Calculated properties

The reaction O-H* + Ta(NMe2)5 → O-Ta(NMe2)4* + HNMe2 (first ligand exchange) on OH- and H-passivated Si(100)-2×1 with one of each per dimer, lined up on opposite sides of the dimer row (computational cell spanning 1.18 nm^2) was studied in r²SCAN+rVV10, where its new Ta-O bond length in the product equals 1.96 angstrom.
Within r²SCAN+rVV10, the reaction O-H* + TaF5 → O-TaF4* + HF (first ligand exchange) on hydroxylated monoclinic-phase HfO<sub>2</sub>(-111) at 2.3 terminal plus 2.3 bridging OH per nm² (computational cell spanning 1.31 nm^2) is found to have a new Ta-O bond length in the product of 1.92 angstrom.